formula & space group & case & theory & result \\
\hline
CsCoF3 & P63/mmc & (11-20) surface, d_slab = 9.3 Å & PBEsol+DMFT & long-time d-shell moment in the paramagnet (maximum over sites) 2.929 μ_B; highest instantaneous on-site magnetic moment of the d electrons 2.941 μ_B \\
TaVFe4 & F-43m & neutral Ta-site vacancy (v(Ta)), 24-atom supercell & PBEsol+DMFT & long-time d-shell moment in the paramagnet (maximum over sites) 0.949 μ_B; highest instantaneous on-site magnetic moment of the d electrons 2.072 μ_B \\
Ir3Ni & Fmmm & - & PBEsol+DMFT & long-time d-shell moment in the paramagnet (maximum over sites) 0.200 μ_B; highest instantaneous on-site magnetic moment of the d electrons 1.066 μ_B; m*/m_band 1.226 \\
Hf8Co4Sn3Sb & Cm & - & PBEsol+DMFT & long-time d-shell moment in the paramagnet (maximum over sites) 0.129 μ_B; highest instantaneous on-site magnetic moment of the d electrons 1.441 μ_B; m*/m_band 1.093 \\
perovskite LaTiO3 & Pnma & - & PBEsol+DMFT & long-time d-shell moment in the paramagnet (maximum over sites) 0.439 μ_B; highest instantaneous on-site magnetic moment of the d electrons 1.349 μ_B \\
LiSrCuF6 & P312 & - & PBEsol+DMFT & long-time d-shell moment in the paramagnet (maximum over sites) 1.790 μ_B; highest instantaneous on-site magnetic moment of the d electrons 1.839 μ_B \\
Mn2Al & I4/mmm & Mn-site Re (ReMn), site fraction 1/18 & PBEsol+DMFT & long-time d-shell moment in the paramagnet (maximum over sites) 0.409 μ_B; highest instantaneous on-site magnetic moment of the d electrons 2.033 μ_B \\
Ti8C4N3O & R-3m & - & PBEsol+DMFT & long-time d-shell moment in the paramagnet (maximum over sites) 0.044 μ_B; highest instantaneous on-site magnetic moment of the d electrons 1.486 μ_B \\
TiPtNiZn & I-4m2 & (100) surface, d_slab = 3.8 Å & PBEsol+DMFT & long-time d-shell moment in the paramagnet (maximum over sites) 0.167 μ_B; highest instantaneous on-site magnetic moment of the d electrons 1.641 μ_B; m*/m_band 1.184 \\
Cs2PdSe2 & Immm & - & PBEsol+DMFT & long-time d-shell moment in the paramagnet (maximum over sites) 0.000 μ_B; highest instantaneous on-site magnetic moment of the d electrons 0.770 μ_B \\
LaCrF6 & Fm-3m & neutral Cu at an interstitial site (Cu(i)), 32-atom supercell & PBEsol+DMFT & long-time d-shell moment in the paramagnet (maximum over sites) 2.928 μ_B; highest instantaneous on-site magnetic moment of the d electrons 3.007 μ_B \\
L21 MnCo2Sn & - & Co-site Ti (TiCo), site fraction 1/16 & PBEsol+DMFT & long-time d-shell moment in the paramagnet (maximum over sites) 3.570 μ_B; highest instantaneous on-site magnetic moment of the d electrons 3.714 μ_B \\